## rutile TiO2 [P42/mnm], interstitial H next to interstitial H, charge +1, spin 1/2, about C1 symmetry, nucleus: Ti with 6 O at 1.99 to 2.04 Å, with the most spin
r2SCAN on HSE06 geometries results
remark: hardly checked against measurements for such a metal; this charge is never the stable one; the orbital term is left out, and may be large; in a test radical the isotropic part was over 25% off the all-electron value
dipolar hyperfine constant T for ⁴⁷Ti (A∥ = a_iso + 2T): 8.23 MHz

## ruthenium, vacancy-assisted diffusion of substitutional tin on ruthenium sites, path: the lowest for long-range travel
r2SCAN meta-GGA results
remark: a rival form or path lies close; the same calculation in PBEsol missed its lab check
ΔV_m (> 0 if the migration barrier rises under compression): 2.8 Å3
rate of change of the diffusion barrier with equibiaxial tensile strain in the (001) plane: -72 meV/%
minimum strain derivative of the migration barrier over orientations, uniaxial stress along [100] (tensile strain positive): -67 meV/%
largest (most positive) strain coefficient of the migration energy among orientations, under uniaxial tension along [100]: 54 meV/%

## the aqueous equilibrium [MoF5(H2O)] + F⁻ ⇌ [MoF6]⁻ + H2O
r2SCAN-D4/SMD//B3LYP-D4 with 12 explicit outer waters results
remark: the same calculation in ωB97M-V/SMD missed its lab check; the method's mean absolute error on like measurements is 1.9 log units
log stability constant (log₁₀ K) at 25 °C: -0.4

## aqueous cleavage of the Al-N bond of Al(OH)2(H2O)-NHAl(OH)2(H2O) (a cluster model of AlN) by H2O2 (keeping its O-O bond), explicit solvation by 3 further H2O, 1 mol dm⁻³ etchant, mechanism in which the metal first coordinates the new ligand
ωB97M-V/SMD//B3LYP-D4 results
remark: this method missed its lab check; includes the metal's uptake of water; the metal may hold too few waters; forms with a further bridge, which can be much lower, were left out
electronic energy of the exit-channel complex relative to the separated-reactant asymptote: -99.6 kJ mol⁻¹

## gas-phase dissociative electron attachment e⁻ + SeCl(OEt) → Se(OEt)⁻ + Cl
B2GP-PLYP-D3(BJ)//ωB97X-D3(BJ) results
remark: not checked against measurements
thermochemical onset at 0 K: 0.80 eV

## vacancy–impurity complex Ge_B–V_N in 2D h-BN (free-standing monolayer)
rev-vdW-DF2 results
remark: such values missed their lab check
(2+/1+) CTL above the VBM: -1.65 eV
CTL (+2/+1) w.r.t. vacuum: -7.63 eV
(1+/0) CTL above the VBM: -0.04 eV
CTL (+1/0) w.r.t. vacuum: -6.01 eV
(0/1-) CTL above the VBM: 3.95 eV
CTL (0/-1) w.r.t. vacuum: -2.02 eV

## surface reaction Al(CH3CH(CH2)CH3)2Br(ads) → Al(CH3CH(CH2)CH3)Br(ads) + CH3CH(CH2)CH3(ads) on Al3Ti(110) with Al termination
r2SCAN+rVV10//rev-vdW-DF2 results
remark: this method puts whole depositions too far uphill
reaction energy at infinite separation of the adsorbed species: -0.18 eV

## AlEt3 adsorbed on bare Ti(0001), associative (non-dissociative) adsorption at 0.84 nm⁻²
rev-vdW-DF2 results
remark: the same calculation in r2SCAN+rVV10 missed its lab check; the program warned about an electronic state; counts from the monomer, though the vapour can be largely dimers; at best metastable, as a reacted form is lower in r2SCAN+rVV10
adsorption energy, defined as E(adsorbate/surface) − E(surface) − E(free adsorbate): -2.62 eV

## 3C-silicon carbide, complex formed by a missing carbon atom and a missing silicon atom, most stable configuration of each charge state
HSE06 hybrid DFT results
remark: not checked against measurements
formation energy relative to the unstrained crystal at -1.5% hydrostatic volume strain, defect charge 0: -44 meV
formation energy relative to the unstrained crystal at +1.5% hydrostatic volume strain, defect charge 0: 21 meV
change in defect formation energy at -2% biaxial strain in the (001) plane, most favorable orientation, charge state 0: -169 meV
change in defect formation energy at +2% biaxial strain in the (001) plane, most favorable orientation, charge state 0: -38 meV
strain-induced shift in formation energy for the lowest-energy defect orientation, uniaxial stress along [110], -1% strain, q = 0: -70 meV
strain-induced shift in formation energy for the lowest-energy defect orientation, uniaxial stress along [110], +1% strain, q = 0: -28 meV

## magnesium oxide, selenium substitutional on oxygen, neutral defects at 1e20 cm⁻³
PBEsol (partly with r2SCAN force constants) + T-matrix and Boltzmann transport results
remark: the same calculation in r2SCAN missed its lab check
lattice thermal conductivity at 300 K with defect scattering from the mass difference only: 45.1 W m-1 K-1
LTC at 300 K with the defect modelled solely by changes in interatomic force constants: 38.4 W m-1 K-1

## monoclinic HfO2 [P21/c], Ir on Hf's site, net spin 1 μB at charge 0 and 0 μB at charge -1
HISS results
ΔQ (0/-1): 1.65 amu^½ Å
maximum atomic displacement between charge states 0 and -1: 0.10 Å

## (0001)-oriented wurtzite AlN between short-circuited (110)-oriented CoAl electrodes, 8 cation layers thick, CsCl-type CoAl strained to match the film, abrupt interfaces, single domain
PBEsol with a finer k-mesh on r2SCAN+rVV10 geometries results
remark: the same calculation in r2SCAN+rVV10 missed its lab check; includes any change in the interface's bonding
change in electron Schottky barrier height on polarization reversal (P away from minus toward the electrode): -0.49 eV

## BaTiO3 (perovskite, 8 f.u.) with 1 Y-for-Ti and 1 Nb-for-Ti substitutions, lowest-energy configuration found, zero stress, space group Cm, pseudocubic axes with a ≤ b ≤ c
DFT-LDA results
remark: not checked against measurements; includes local shifts around the defects
mean polar off-centring of titanium along the a axis: 0.087 Å
mean polar displacement Δ_Ti along b: 0.087 Å
average polar displacement of Ti along c: 0.167 Å

## intermediate structure in the gas-phase conversion of Ni(PF3)3 and H2 into NiH2(PF3)3 by oxidative addition, singlet, with both the reactant and the product bonds
ωB97M-V//ωB97X-D3(BJ) results
remark: not checked against measurements
relative enthalpy at 298 K (vs. separated reactants): -50.6 kJ mol⁻¹

## Al(2,4-pentanedionato)(CH3)2 adsorbed on the (211) face of Rh, acac: acetylacetonate
r2SCAN+rVV10//rev-vdW-DF2 results
remark: the same calculation in rev-vdW-DF2 missed its lab check on binding energies; some starts fell apart, so it may be short-lived; the slab's lower magnetic state isn't used
Gibbs adsorption energy within the harmonic approximation at 200 °C and 10 Pa: -1.38 eV
Gibbs adsorption energy within the harmonic approximation at 300 °C and 10 Pa: -1.07 eV
Gibbs adsorption energy within the harmonic approximation at 400 °C and 10 Pa: -0.77 eV

## decomposition of surface-bound C2H2 to surface-bound CHC and H on Mo(110) with 10.7 coadsorbed O atoms per nm², A = 1.12 nm²
rev-vdW-DF2 results
remark: this method missed its lab check on clean surfaces' barriers; the layer has a lower arrangement that the search missed; the layer rearranges into a higher form than its reference, and a lower one may exist; any barrier to entering the layer is left out
transition-state level on the energy profile, with the gas-phase reactant as zero: -1.95 eV

## single layer of SnS-type GeSe, uniaxial strain ε = +2% (armchair), other in-plane axis fixed, optimized from a polar initial guess
DFT-LDA results
remark: not checked against measurements
lattice constant along the armchair direction: 4.106 Å
lattice constant along the zigzag (ZZ) axis: 3.913 Å
thickness d (outermost atomic plane to outermost atomic plane): 2.60 Å
ferroelectric displacement of the metal atoms in the armchair direction: 0.285 Å
in-plane dipole moment per unit area (2D polarization): 323 pC/m
mean effective charge of a metal cation over its polar off-centre shift: 5.7 e

## YAG (Y3Al5O12) [Ia-3d], As on O's site
r2SCAN meta-GGA results
local magnetic moment on the As atom in charge state +4, within its PAW sphere: 0.34 μB
local magnetic moment on the As atom in charge state 0, within its PAW sphere: 0.35 μB

## adsorbate-free Cu(111) surface, ordered monolayer of the phosphonic acid C18H39O3P (R-PO(OH)2 → RPO3H* + ½ H2, R = octadecyl), coverage 5.21 molecules nm⁻², 2 per surface cell
rev-vdW-DF2 results
remark: this kind of calculation missed its lab check
SAM thickness (uncoated surface's top atom to molecules' top atom, H atoms excluded): 23.1 Å

## amorphous In-Ga-Zn oxide (In:Ga:Zn = 1:3:2), Zn atom (bonded to 4 O; 3.16 Å from the defect) at an O vacancy holding two H (charge 0; as two H on metals; the missing O was bonded to 2 Ga and 1 Zn; nearest metals Ga at 1.9 Å, Ga at 2.0 Å, Zn at 2.2 Å, Ga at 3.1 Å and Ga at 3.2 Å)
HSE06 on r2SCAN geometries results
remark: such values missed their lab check; a learned potential made the glass
⁶⁷Zn NMR quadrupolar coupling parameter C_Q: 25.0 MHz

## sphalerite-type GaN with Sr and Ti occupying 8.33% and 8.33% of the cation sublattice, respectively, no applied stress, one SQS realization with cell contents Ga40Sr4Ti4N48
HSE06 on r2SCAN+rVV10 geometries results
remark: not checked against measurements
VBM position with the wurtzite VBM as zero, anion-aligned: 0.15 eV
conduction-band offset relative to the wurtzite phase, aligned at the anions: -0.10 eV

## gaseous TiF(NMe2), name: (dimethylamido)fluorotitanium
B2GP-PLYP-D3(BJ)//ωB97X-D3(BJ) results
remark: not checked against measurements
VIE: 6.67 eV
adiabatic ionization potential: 6.48 eV

## substitutional Sb at the Ir site 2.3 Å below the Al/Ir-terminated IrAl(110) surface
RPBE on rescaled rev-vdW-DF2 geometries results
remark: the same calculation in rev-vdW-DF2 missed its lab check on pure metals
E_subst for Sb replacing Ir, with μ(Sb) = E(SbH3, gas) − (3/2)E(H2, gas) and μ(Ir) = E(solid Ir) per atom: 2.43 eV
segregation energy E_seg with respect to the same type of site at a depth of 4.4 Å (negative if this site is favoured): -1.20 eV

## W(110) (clean surface), tetrakis(tert-butoxo)hafnium adsorbed on a full inhibitor layer of bis(dimethylamino)dimethylsilane (bound by SiMe2(NMe2)2 → SiC4H12N* + C2H6N*; 1.3 per nm²), less one molecule per cell,, supercell area of 1.48 nm²
transition-state theory on r2SCAN+rVV10 results
remark: not checked against measurements; crowded by its periodic images; with estimated vibrations
Arrhenius activation energy of molecular desorption at 250 °C: 1.33 eV
log10(ν_des / s⁻¹) for desorption of the intact molecule at 250 °C: 24.2
base-10 logarithm of the rate constant for desorption of the intact molecule in s⁻¹ at 150 °C: 8.3
base-10 logarithm of the rate constant for desorption of the intact molecule in s⁻¹ at 250 °C: 11.4

## β-Si3N4(0001) with NH2 and NH coverages of 6.0 and 6.0 nm⁻², gain peak (mostly the N-H stretch of hydrogen-bonded NH2 bonded to Si) in the infrared difference spectrum (after less before, reacting groups only, field normal to the surface, 20 cm-1 line width) of the step N-H* + Hf(NMe2)4 → N-Hf(NMe2)3* + HNMe2, simulation cell of 1.5 nm²
r2SCAN+rVV10 results
remark: such values missed their lab check in r2SCAN+rVV10; the product may have lower forms
harmonic frequency ω: 3385 1/cm

## amorphous Al2O3 with 7.2 OH/nm², reaction O-H* + SiMe2(nBu)(NMe2) → O-SiMe2(nBu)* + HNMe2 (SiMe2(nBu)(NMe2) = butyl(dimethylamino)dimethylsilane), cell footprint 2.22 nm², gas pressure set to 10 Pa
transition-state theory on ωB97M-V//r2SCAN+rVV10 results
remark: r2SCAN+rVV10 missed its lab check on sticking probabilities; a lower path may exist; one patch of a glass that a learned potential made; the slab has a lower form
k_B T² d ln k/dT for the reaction from the adsorbed state at 250 °C: 1.12 eV
log10[k(250 °C)/s⁻¹] for the adsorbed precursor state reacting: 1.4
log k_b (base 10, backward reaction, s⁻¹) at 250 °C: -2.5
log10 of the reactive sticking probability at 250 °C: -6.0

## InGaZnO4 in a low-density amorphous state at 4.75 g/cm³, O atom (bonded to 2 In and 1 Zn at 2.00 to 2.06 Å), defect-free quenched configuration #1
HSE06 on r2SCAN geometries results
remark: such values missed their lab check; a learned potential made the glass
C_Q (e²qQ/h) of ¹⁷O: 4.34 MHz

## ZnTe [F-43m]
HSE06 (partly with r2SCAN force constants) + Boltzmann transport (3- and 4-phonon and isotope scattering) results
remark: well above measurements, though those samples conduct poorly
phonon thermal conductivity at 300 K with mean free paths limited to 20 nm by boundary scattering: 2.94 W m-1 K-1
phonon thermal conductivity at 300 K with mean free paths limited to 100 nm by boundary scattering: 6.39 W m-1 K-1
phonon thermal conductivity at 300 K with mean free paths limited to 1000 nm by boundary scattering: 12.6 W m-1 K-1

## amorphous indium gallium zinc oxide with an atomic ratio of In:Ga:Zn = 1:1:2, O atom (bonded to 1 Ga and 3 Zn at 1.86 to 2.19 Å), defect-free quenched configuration #4
LAK on r2SCAN geometries results
remark: such values missed their lab check; a learned potential made the glass; the sign means little, as η is near 1
C_Q (e²qQ/h) of ¹⁷O: 2.79 MHz

## single Si vacancy at the mixed Si/Ta-terminated Ta2Si(110) surface (CuAl2 type), unreconstructed surface, lowest-energy termination
RPBE + transition-state theory with r2SCAN vibrations results
remark: the same calculation in r2SCAN missed its lab check on pure metals' adatoms; its lowest form is Ta vacancy plus Ta on Si's site; this ideal face wouldn't be stable in equilibrium
log10 of the defect diffusivity perpendicular to [001] in cm²/s at 300 °C: -17.5
log10 of the surface mass-transport diffusivity δD (cm³/s) at 100 °C across [001], stoichiometric crystal: -51.7
log10 of the surface mass-transport diffusivity δD (cm³/s) at 300 °C across [001], stoichiometric crystal: -36.6
log10 of the surface mass-transport diffusivity δD (cm³/s) at 400 °C across [001], stoichiometric crystal: -32.4

## pseudomorphic Pd overlayer on Os(0001)
r2SCAN+rVV10 results
remark: this method missed its lab check on wetting; this method wrongly makes the bulk metal magnetic
film growth energy per atom for ML 1 with unstrained bulk metal as the reference (negative sign = wetting): -0.56 eV
ΔE_f (ML 2) per atom vs. unstrained bulk metal: -0.05 eV
ΔE_f (ML 3) per atom vs. unstrained bulk metal: 0.06 eV
energy per unit area to cover the bare substrate with one monolayer taken from the bulk metal: -1.38 J/m^2

## gas-phase reaction BaEt2 → BaHEt + C2H4
ωB97M(2)//PBE0-D3(BJ) results
remark: not checked against measurements; the saddle lies below the separated products
Δ‡H at 298 K (one step): 80.2 kJ mol⁻¹